Relaxed structures from a DFT study of the reaction IrF* → Ir* + F* on Si-terminated IrSi(011) (axes b < a < c) precovered with 5.1 F per nm²

They can include metastable forms and reference structures, such as a clean host or a free molecule. Learned potentials proposed many of the starting structures, and made any amorphous part.

A slab (F8Ir48Si48), relaxed in rev-vdW-DF2 with the first 48 atoms held:
104
Lattice="13.176 0 0 -5.5698 11.9409 0 0 0 22.5" pbc="T T F"
Si 6.923 2.416 6
Si -0.296 2.818 6
Si 2.237 5.401 6
Si 8.194 5.803 6
Si -2.449 8.386 6
Si 3.507 8.788 6
Si 6.04 11.371 6
Si -1.179 11.774 6
Ir 0.398 0.6 6.788
Ir 4.62 2.107 6.788
Ir 8.888 3.585 6.788
Ir -0.066 5.092 6.788
Ir 4.201 6.571 6.788
Ir 8.423 8.078 6.788
Ir -0.485 9.556 6.788
Ir 3.737 11.063 6.788
Ir 6.696 0.194 7.05
Ir 10.963 1.672 7.05
Ir 2.009 3.179 7.05
Ir 6.277 4.657 7.05
Ir -2.677 6.164 7.05
Ir 1.59 7.643 7.05
Ir 5.812 9.15 7.05
Ir -3.096 10.628 7.05
Si 2.703 0.961 7.837
Si 8.66 1.364 7.837
Si 11.193 3.947 7.837
Si 3.973 4.349 7.837
Si 6.506 6.932 7.837
Si -0.713 7.334 7.837
Si 1.82 9.917 7.837
Si 7.777 10.319 7.837
Si 12.434 0.724 8.916
Si 5.215 1.126 8.916
Si 7.747 3.709 8.916
Si 0.528 4.111 8.916
Si 3.061 6.694 8.916
Si 9.018 7.096 8.916
Si -1.625 9.68 8.916
Si 4.331 10.082 8.916
Ir 10.131 0.415 9.704
Ir 1.222 1.894 9.704
Ir 5.444 3.401 9.704
Ir 9.712 4.879 9.704
Ir 0.758 6.386 9.704
Ir 5.025 7.864 9.704
Ir -3.929 9.371 9.704
Ir 0.339 10.849 9.704
Ir 7.506 1.5 9.879
Ir -1.372 2.959 9.879
Ir 2.82 4.486 9.88
Ir 7.118 5.944 9.879
Ir -1.867 7.471 9.88
Ir 2.432 8.93 9.88
Ir 6.623 10.456 9.88
Ir -2.255 11.915 9.879
Si 3.505 2.267 10.704
Si 9.504 2.643 10.702
Si -1.181 5.253 10.704
Si 4.818 5.628 10.703
Si 7.308 8.238 10.703
Si 0.132 8.613 10.703
Si 2.622 11.223 10.704
Si -4.555 11.598 10.702
Si 0.129 2.09 11.93
Si 6.085 2.492 11.93
Si 8.619 5.075 11.93
Si 1.399 5.478 11.93
Si 3.932 8.061 11.931
Si -3.287 8.463 11.931
Si -0.754 11.046 11.931
Si 5.202 11.448 11.931
Ir 6.853 0.263 12.485
Ir 10.959 1.842 12.483
Ir 2.166 3.247 12.485
Ir 6.273 4.827 12.484
Ir -2.521 6.233 12.486
Ir 1.587 7.813 12.484
Ir 5.969 9.218 12.485
Ir -3.1 10.798 12.483
Ir 4.162 1.31 12.716
Ir 8.36 2.833 12.715
Ir -0.524 4.294 12.716
Ir 3.674 5.818 12.715
Ir 7.966 7.28 12.716
Ir -1.013 8.803 12.715
Ir 3.279 10.265 12.716
Ir 7.477 11.788 12.715
Si 9.053 0.616 13.587
Si 1.86 1 13.587
Si 4.366 3.601 13.587
Si 10.351 3.985 13.588
Si -0.32 6.586 13.587
Si 5.664 6.971 13.587
Si 8.17 9.572 13.587
Si 0.977 9.956 13.587
F 9.216 0.59 15.184
F 1.768 1.137 15.184
F 4.53 3.575 15.184
F 10.261 4.118 15.185
F -0.156 6.56 15.184
F 5.572 7.107 15.184
F 8.334 9.546 15.184
F 0.885 10.093 15.184
